DFT results

compound  case  method  remark  G_rel of the 3rd intermediate (adduct, T = 25 °C, zero at isolated reactants) [kJ mol⁻¹]  Gibbs free energy change at 25 °C on going from the separated reactants to transition state 4 (breaking of the Si-O bond) [kJ mol⁻¹]  Gibbs free energy change from the separated reactants to the product complex at 25 °C [kJ mol⁻¹]
aqueous cleavage of the Si-O bond of SiF-O at a corner of the prism Si6O9, on the edge between its two triangles, whose other corners bear H (a cluster model of SiO2) by water  +3 explicit H2O, pure H2O, associative  ωB97M-V/SMD//B3LYP-D4  this method missed its lab check  57.8  59.6  12.0